Computed values

[r2SCAN+SOC] Ba₄Au₃Al intermetallic (space group Pmm2, orthorhombic), Al_Au[0] defect (site 2 of 3), 32-atom host supercell, chemical potentials taken from the elemental phases (remark: doubtful: it includes the strain energy of another functional's geometry): defect formation enthalpy ΔH_f = 1.25 eV
[DFT (r2SCAN)] La₄Ir₃Cu intermetallic (space group Pmm2, orthorhombic), La_Ir[0] defect (site 1 of 3), 32-atom host supercell, chemical potentials taken from the elemental phases: defect formation enthalpy ΔH_f = 1.49 eV
[DFT (r2SCAN)] GeO₂ (germania) (space group I4̄2d, tetragonal), Heᵢ[0] defect, 24-atom simulation cell, Ge-rich chemical potentials: defect formation enthalpy ΔH_f = 0.26 eV
[r2SCAN+D3(BJ)-ATM] Ga₂Te₅ (digallium pentatelluride) (space group C2/m, monoclinic), Te_Ga[0] defect, 35-atom simulation cell, Te-rich chemical potentials: defect formation enthalpy ΔH_f = 1.12 eV
[DFT (r2SCAN)] Al1 In4 P4 Sb1 (space group Imm2, orthorhombic), Alᵢ[0] defect, 30-atom host supercell, chemical potentials taken from the elemental phases: defect formation enthalpy ΔH_f = 3.01 eV
[DFT (PBEsol)] FeCo₃Al₂ intermetallic (space group P4/mmm, tetragonal), Va_Fe[0] defect, 24-atom host supercell, chemical potentials taken from the elemental phases: defect formation enthalpy ΔH_f = 2.40 eV
[r2SCAN+SOC] C2 S2 Ti3 Zr1 (space group P3m1, trigonal), Va_Ti[0] defect (site 3 of 3), 32-atom host supercell, chemical potentials taken from the elemental phases: defect formation enthalpy ΔH_f = 4.79 eV
[DFT (PBEsol)] Sc₄InGa₃N₈ (scandium indium gallium nitride) (space group P3m1, trigonal), Va_N[0] defect (site 3 of 8), 48-atom host supercell, chemical potentials taken from the elemental phases: defect formation enthalpy ΔH_f = 4.44 eV
[DFT (r2SCAN)] RuNi₈ intermetallic (space group I4/mmm, tetragonal), Va_Ni[0] defect (next to 10 Ni and 2 Ru), 27-atom simulation cell, Ni-rich chemical potentials: defect formation enthalpy ΔH_f = 1.58 eV
[hybrid DFT (HSE06)] Ge2 Ni3 Si1 Ti3 (space group P6̄2m, hexagonal), Si_Ni[0] defect, 27-atom host supercell, chemical potentials taken from the elemental phases (remark: doubtful: it includes the strain energy of another functional's geometry): defect formation enthalpy ΔH_f = 1.01 eV
[PET-MAD-S 1.6 (machine-learned potential)] MgLa₂Sn₉ intermetallic (space group P4/mmm, tetragonal), Va_La[0] defect, 24-atom host supercell, chemical potentials taken from the elemental phases: defect formation enthalpy ΔH_f = 2.90 eV
[MS2] Sc2Ir3Sn2 (space group R3m), neutral Sn-on-Ir antisite (site 2 of 3), 28-atom cell, from the pure elements (remark: doubtful: it includes the strain energy of another functional's geometry): defect formation enthalpy ΔH_f = 2.26 eV
[DFT (PBEsol)] CsRb2YI6 (space group R3), neutral Rb vacancy (site 1 of 2), 30-atom cell, from the pure elements: defect formation enthalpy ΔH_f = 3.84 eV
[PET-OMat-S+D3(BJ) (machine-learned potential)] BSe, neutral Se vacancy in a sheet, 36-atom cell, B-rich: defect formation enthalpy ΔH_f = 3.96 eV
[TPSS] SrNiH6 (space group R-3m), neutral H vacancy, 32-atom cell, from the pure elements (remark: doubtful: it includes the strain energy of another functional's geometry): defect formation enthalpy ΔH_f = 0.65 eV
[DFT (PBEsol)] Ge1 O8 S2 (space group C2/m, monoclinic), Liᵢ[0] defect, 33-atom host supercell, chemical potentials taken from the elemental phases (remark: doubtful: it includes the strain energy of another functional's geometry): defect formation enthalpy ΔH_f = -2.74 eV
[hybrid DFT (HSE06)] Ag₇Cu intermetallic (space group I4/mmm, tetragonal), Cu_Ag[0] defect (next to 8 Ag and 4 Cu), 32-atom simulation cell, Ag-rich chemical potentials (remark: doubtful: it includes the strain energy of another functional's geometry): defect formation enthalpy ΔH_f = -0.18 eV
[hybrid DFT (HSE06)] Ta₅Ni₄P₄ (tantalum nickel phosphide) (space group P1̄, triclinic), Va_Ni[0] defect, 26-atom host supercell, chemical potentials taken from the elemental phases (remark: doubtful: it includes the strain energy of another functional's geometry): defect formation enthalpy ΔH_f = 1.09 eV
[r2SCAN+rVV10] MnRh₆Pt intermetallic (space group Pmmm, orthorhombic), Hᵢ[0] defect, 32-atom host supercell, chemical potentials taken from the elemental phases (remark: doubtful: it includes the strain energy of another functional's geometry): defect formation enthalpy ΔH_f = 0.03 eV
[DFT (PBEsol)] MgHf₂C (magnesium hafnium carbide) (space group P6₃/mmc, hexagonal), Va_Mg[0] defect, 32-atom host supercell, chemical potentials taken from the elemental phases: defect formation enthalpy ΔH_f = 1.95 eV
[DFT (PBEsol)] Zr4AuGaN2 (space group P-6m2), neutral Ga-on-Zr antisite (site 1 of 2), 32-atom cell, from the pure elements: defect formation enthalpy ΔH_f = 3.13 eV
[vdW-DF2] Ag11CuSn3Sb (space group Pmm2), neutral Ag vacancy (site 2 of 6), 32-atom cell, from the pure elements (remark: doubtful: it includes the strain energy of another functional's geometry): defect formation enthalpy ΔH_f = -0.89 eV
[DFT (r2SCAN)] CaAu₂GaGe (calcium gold gallium germanide) (space group P4/nmm, tetragonal), Va_Ge[0] defect, 30-atom host supercell, chemical potentials taken from the elemental phases: defect formation enthalpy ΔH_f = 1.04 eV
[r2SCAN+D3(BJ)-ATM] SrAgBiSe3 (space group P21/m), neutral Bi vacancy, 24-atom cell, from the pure elements: defect formation enthalpy ΔH_f = 3.51 eV